Formula, Case, Functional, Remark, Result
α-cristobalite SiO2(101) with 4.9 single silanols per nm², "O atom (in Cl3H3HfO4Ta; bonded to H and Ta; donating an H bond to O) of the adsorbed product of the step Ta-O-H* + HfCl4 → Ta-O-HfCl3* + HCl (earlier: TaCl5 binds at O-H and loses Cl as HCl, then H2O replaces the grafted group's Cl with OH, releasing HCl (four times)), coverage 0.61 per nm²", HSE06 ΔSCF on r2SCAN+rVV10 geometries, "its lab check passed, but had no case like this; the product may have lower forms", BE(O 1s) relative to E_vac of the surface prior to adsorption (single-line experimental calibration) 537.51 eV; binding energy offset of the oxygen 1s photoemission peak from the substrate's own peak -0.44 eV
(0001)-oriented α-Al₂O₃ with its surface hydroxylated to 15.3 bridging OH per nm², "surface O atom (bonded to 2 H and 2 Al; donating an H bond to I, donating 2 H bonds to O; level with the adsorbate-free surface's top heavy atom) beside reacted HI (split into I (with no bond to the surface) and H (on O)), coverage 0.73 per nm²", r2SCAN ΔSCF on r2SCAN+rVV10 geometries, "its lab check passed, but had no case like this; other products may be lower", "BE(O 1s) relative to E_vac of the surface prior to adsorption (single-line experimental calibration) 537.52 eV; binding energy offset of the oxygen 1s photoemission peak from the substrate's own peak 3.28 eV; O 1s XPS shift due to initial-state effects, measured from the substrate's own peak 2.71 eV; final-state contribution to the O 1s core-level shift relative to the substrate peak 0.57 eV"
hydroxylated monoclinic HfO₂ (-111) facet with 2.3 terminal OH and 2.3 μ-OH groups per nm², "surface O atom (bonded to H and Hf, and to Si of the adsorbate; 0.3 Å above the adsorbate-free surface's top heavy atom) beside intact adsorbed SiCl4, coverage 0.76 per nm²", HSE06 ΔSCF on r2SCAN+rVV10 geometries, "its lab check passed, but had no case like this; at best metastable, as a reacted form is lower", BE(O 1s) relative to E_vac of the surface prior to adsorption (single-line experimental calibration) 538.26 eV; binding energy offset of the oxygen 1s photoemission peak from the substrate's own peak 3.07 eV
bare amorphous InGaZnO4, "O atom (bonded to C, and to Zn of the surface) of intact adsorbed acetic acid, coverage 0.86 per nm²", PBEsol ΔSCF on r2SCAN+rVV10 geometries, "its lab check passed, but had no case like this; one small patch, and a learned potential made the glass; at best metastable, as a reacted form is lower", BE(O 1s) relative to E_vac of the surface prior to adsorption (single-line experimental calibration) 537.94 eV; binding energy offset of the oxygen 1s photoemission peak from the substrate's own peak 1.85 eV